At the PBE+D3(BJ) level, PbSnO2Te (space group I4mm) shows a calculated band gap of 0.0 eV.